r²SCAN gives an O atom (bonded to 1 In and 2 Zn; 3.64 Å from the defect) at an O vacancy holding one H (charge +1; as H on metal; the missing O was bonded to 1 In and 2 Ga; nearest metals Ga at 1.5 Å, Ga at 2.0 Å, In at 2.5 Å, In at 3.2 Å and Ga at 3.6 Å) in melt-quenched amorphous InGaZnO<sub>4</sub> (quench rate 3 K/ps) (remark: not checked against measurements; a learned potential made the glass; includes a lasting rearrangement of the glass; without the cell's charged background, about 0.2 eV higher per unit of positive charge; with the core hole its sign may differ) an initial-state contribution to the O 1s binding energy shift from the average over O atoms in the defect-free film of -0.39 eV and an initial-state contribution to the O 1s binding energy shift, referenced to the same atom with no defect present of -0.13 eV.